clean (0001) surface of β-Si3N4, surface Si atom (bonded to 3 N, and to Cl of the adsorbate; 0.3 Å below the adsorbate-free surface's top heavy atom; one of 3 alike) beside reacted Si2Cl6 (split into Cl4Si2 (on N and Si) and 2 × Cl (on Si)), coverage 0.67 per nm² / r²SCAN+rVV10 (remark: the surface is metastable, as it has a lower form; other products may be lower) / smallest bonded Si–N distance: 1.60 angstrom / longest Si–N bond: 1.78 angstrom / surface–adsorbate Si–Cl bond length: 2.15 angstrom